At the ωB97M-V//ωB97X-D3(BJ) level, the gas-phase dissociative ionization e⁻ + SiF2(OMe) → SiF(OMe) + F⁺ + 2 e⁻ (remark: not checked against measurements) shows a thermodynamic threshold (T = 0 K) of 21.71 eV.